We ran r2SCAN on lithium metaantimonate (LiSbO$_{3}$) in Pnna and found that its net magnetization is 0.00 Bohr magnetons per atom.

We ran r2SCAN+rVV10 on TlSn$_{4}$S$_{8}$ in C2/m and found that its net magnetization is 0.00 Bohr magnetons per atom.

When C$_{6}$Te$_{2}$F$_{12}$ in P2$_{1}$/c is calculated with r2SCAN, the net magnetization is 0.00 Bohr magnetons per atom.

When InAsSe in P3m1 is calculated with r2SCAN, the net magnetization is 0.00 Bohr magnetons per atom.

We ran r2SCAN+U on Mo$_{4}$O$_{11}$ in Pc and found that its net magnetization is 0.03 Bohr magnetons per atom.

When SrPt$_{3}$Al$_{2}$ in P6/mmm is calculated with PBEsol, the net magnetization is 0.00 Bohr magnetons per atom.

We ran r2SCAN on Na$_{3}$BiO$_{4}$ in P2/c and found that its net magnetization is 0.00 Bohr magnetons per atom.

We ran r2SCANh on Ag16Zn8WSi7O32 in P1 and found that its net magnetization is 0.00 Bohr magnetons per atom.

When Zr$_{4}$VNi$_{4}$P$_{4}$ in I4/m is calculated with r2SCAN, the net magnetization is 0.00 Bohr magnetons per atom.

We ran r2SCAN on NiPt$_{2}$ in I4/mmm and found that its net magnetization is 0.56 Bohr magnetons per atom.

We ran r2SCAN+rVV10 on Na$_{4}$WO$_{5}$ in P$\bar{1}$ and found that its net magnetization is 0.00 Bohr magnetons per atom.

When Ti$_{5}$GeSb$_{2}$ in I4/mcm is calculated with r2SCAN, the net magnetization is 0.00 Bohr magnetons per atom.

We ran r2SCAN on Ti6Ni16Ge7 in Fm-3m and found that its net magnetization is 0.00 Bohr magnetons per atom.

When CrRhGe in P$\bar{6}$2m is calculated with r2SCAN, the net magnetization is 0.42 Bohr magnetons per atom.

When CsTaSBr$_{4}$ in C2 is calculated with HSE06+D3, the net magnetization is 0.00 Bohr magnetons per atom.

We ran r2SCAN on TiMoN$_{2}$ in P$\bar{6}$m2 (remark: the magnetic order is undecided) and found that its net magnetization is 0.08 Bohr magnetons per atom.

We ran r2SCAN+rVV10 on FeIn$_{3}$ in P4$_{2}$/mnm and found that its net magnetization is 0.50 Bohr magnetons per atom.

When Zr5CuPb3 in P63/mcm is calculated with r2SCAN, the net magnetization is 0.00 Bohr magnetons per atom.

When nickel(II) aluminate (NiAl$_{2}$O$_{4}$) in Imma is calculated with HSE06, the net magnetization is 0.00 Bohr magnetons per atom.

When BaHgSnS$_{4}$ in Ama2 is calculated with r2SCAN+rVV10, the net magnetization is 0.00 Bohr magnetons per atom.

We ran r2SCAN+rVV10 on double perovskite Sr$_{2}$ZnMoO$_{6}$ in I4/m and found that its net magnetization is 0.00 Bohr magnetons per atom.

When CaFeAsO5 in P-1 is calculated with r2SCAN+U, the net magnetization is 0.00 Bohr magnetons per atom.

We ran r2SCAN+rVV10 on Sc$_{3}$AsTe$_{2}$ in R$\bar{3}$m and found that its net magnetization is 0.00 Bohr magnetons per atom.

When Cu$_{2}$HgGeSe$_{3}$S in Cm is calculated with r2SCAN, the net magnetization is 0.00 Bohr magnetons per atom.